Simulation summary

r²SCAN+U run on Rb4Ni3F10 (space group I4/mmm) finished: volume = 14.7 Å³ per atom